## LaCrO2S in P4/mmm
DFT (PBE) results
remark: not the ground state
DOS within ~0.2 eV of E_F: 0.357 states/eV per atom
spin polarization P close to the Fermi level: 91.90 %

## germanium(IV) selenide in Pa3̄, No. 205
rev-vdW-DF2 results
formation energy per atom: -0.10 eV per atom
lab value: GeSe2 (phase not stated): formation enthalpy -93.2 kJ/mol (single crystal, 298.15 K, mean of two discrepant calorimetric methods, uncertainty 12 kJ/mol, fluorine combustion)

## AlZr₂C MAX phase
revTPSS results
DOS within ~0.2 eV of E_F: 0.336 states/eV per atom

## FeI2 in P-3m1
PW91 results
remark: doubtful: it includes the strain energy of another functional's geometry
formation energy per atom: -0.32 eV per atom
lab value: formation enthalpy -24.2 kcal/mol, or -0.35 eV/atom (298 K)